Computed values

| compound | symmetry | case | method | average outward movement of the atoms coordinating the defect site [Å] | maximum displacement of a host atom from its unrelaxed position [Å] |
|---|---|---|---|---|---|
| Ti3AsN | Cmcm, no. 63 | neutral N_As, 30-atom host supercell | r2SCAN | -0.114 | 0.166 |
| ordered CdSnAs1.5Sb0.5 | C2, no. 5 | neutral V_Sn, 32-atom host supercell | r2SCAN | -0.678 | 2.402 |
| Ba2Al | I4/mmm, no. 139 | neutral V_Al, 27-atom host supercell | r2SCAN | 0.022 | 0.069 |
| Ru2RhCoAl4 | R-3m, no. 166 | neutral Al_Rh, 32-atom host supercell | r2SCAN | 0.086 | 0.089 |
| La6SiP2S3 | C2/m | neutral La vacancy (next to 2 P, 3 S and 1 Si), 36-atom cell | r2SCAN | 0.135 | 0.187 |
| thallium arsenic selenide | R3m, no. 160 | neutral V_Se, 28-atom host supercell | r2SCAN | -0.636 | 0.680 |
| Y3In3Ga2N8 | Pm, no. 6 | neutral V_Ga (site 1 of 2), 32-atom host supercell | r2SCAN | 0.300 | 0.382 |
| PbZnS2 | P3m1 | neutral Pb vacancy (3-fold site), 32-atom cell | r2SCAN+D3(BJ) | -0.056 | 0.151 |
| ScV3B8 | P6/mmm, no. 191 | neutral vanadium-on-scandium antisite defect, 48-atom host supercell | r2SCAN | -0.042 | 0.050 |
| TiCuAl | Amm2 | neutral Ti vacancy (next to 5 Al, 7 Cu and 4 Ti), 36-atom cell | r2SCAN | 0.003 | 0.094 |
| Sn4Si4CGe7 | Pm, no. 6 | neutral V_Si (site 3 of 4), 32-atom host supercell | PBEsol | -0.499 | 1.731 |
| HfFeB4 | Cmmm, no. 65 | neutral Fe_B (site 1 of 3), 24-atom host supercell | r2SCAN | 0.115 | 0.147 |